Computed values

PdAuZnGa(100) in P4/nmm, tetragonal by learned potential, on a structure that it relaxed and DFT didn't -> carbon adatom adsorption energy Ead predicted by an ML potential on its own relaxed structure 3.73 eV, ΔE_ads of CH3 (ML potential for both geometry optimisation and energy) 0.78 eV, MLP-predicted Ead of C minus that of CH3 on the MLP-relaxed structure 2.95 eV
ErZrRu2 in P4/mmm, tetragonal by PBEsol -> crystallographic density Dx 10.89 g/cm^3, Fermi-level density of states 0.36 per eV per atom
CsLaO2 in P6_3/mmc, hexagonal by r2SCAN+rVV10 -> net spin moment 0.00 μ_B/atom
crystal of CuScO2 with calcium doping of 10^20.5 per cm³, thermally annealed at 450 °C following 450 °C growth at anion share 1 and copper share 0.5 under hydrogen at 10^−0.5 bar by VASP (PBEsol with hybrid band edges) (remark: hydrogen from H2 or its compound with the anion, whichever gives it the lower chemical potential) -> acceptor binding energy 0.256 eV
Ac2TeO6 in P321, trigonal by r2SCAN -> crystallographic density Dx 7.97 g/cm^3, energy relative to competing phases 23 meV per atom, cohesive energy per atom 5.64 eV per atom
thallic phosphate in Pnma, orthorhombic by r2SCAN -> calculated energy gap 1.75 eV
InAs with 47% GaAs, doped with 10^19.2 cm⁻³ Be, grown at 900 °C with anion share 0.55 and 10^−1 bar of hydrogen, annealed at 400 °C by our DFT code (r2SCAN) -> base-10 logarithm of the hole concentration per cm³ 19.20, log₁₀ of the concentration of compensating charges in cm⁻³ 14.06, log₁₀ of the solubility C_sol in cm⁻³ 20.40, supersaturation of the dopant -0.572 eV
LuRuGa(210) in Pnma, orthorhombic by RPBE -> RPBE adsorption energy of C 2.46 eV, RPBE adsorption energy of O -1.30 eV, RPBE adsorption energy difference E_ads(C) − E_ads(O) 3.77 eV
BaAl4 in I4/mmm, compare: mixture by LDA -> volume in the local-density approximation 22.34 Å^3/atom, energy of formation ΔEf (DFT-LDA) -0.274 eV per atom [measured: formation enthalpy -28 kcal/mol (298 K)]
BaAcAl6 in Pmma, orthorhombic by r2SCAN -> formation enthalpy -0.34 eV per atom
Ga9Al7O24 in Pm by r2SCAN -> net spin moment 0.00 μ_B/atom
AcPt2Sn2 in C2/m, (51-1) surface by r2SCAN -> E_vac − EF 3.94 eV